1. wurtzite CoO(0001) with 5.7 bridging OH per nm² (a model of cobalt's native oxide), reaction MoCl5 → MoCl4* + Cl*, 1.40 nm² cell: r2SCAN+rVV10 (remark: other bonds change too) Bader charge of the reacting Co atom at the transition state 1.24 e, Bader charge of the reacting O atom at the transition state -0.95 e, Bader charge of the reacting Mo atom at the transition state 2.15 e, Bader charge of the reacting Cl atom at the transition state -0.68 e
2. clean (0001) facet of Ru, reaction CoCp(CO)2 → Co(C5H5)(CO)* + CO* (CoCp(CO)2 = dicarbonyl(cyclopentadienyl)cobalt) at a full inhibitor layer of butanethiol (bound by BuSH → C4H9S* + ½ H2; 5.7 per nm²), less one molecule per cell,, supercell area of 1.57 nm²: r2SCAN+rVV10 (remark: the inhibitors move aside, over an unknown barrier) Bader charge of the reacting Co atom at the transition state 0.57 e, Bader charge of the reacting C atom at the transition state 0.75 e
3. clean (0001) facet of Co, reaction WF6 → WF5* + F*, supercell area of 0.84 nm²: r2SCAN+rVV10 Bader charge of the reacting Co atom at the transition state 0.25 e, Bader charge of the reacting W atom at the transition state 2.56 e, Bader charge of the reacting F atom at the transition state -0.71 e